Calculated properties

r²SCANh run on ordered Mg0.25Zn0.75Te [No. 121] finished: ΔEf = -0.7 eV/atom
r2SCAN run on YPd3Zn2 [No. 194] finished: V/N = 17 Å3/atom
HSE06 run on double perovskite Ba2MgTeO6 finished: calculated band-gap energy = 4.0 eV
r²SCAN+rVV10 run on NdAg3Te3 [No. 148] finished: K0 = 42 GPa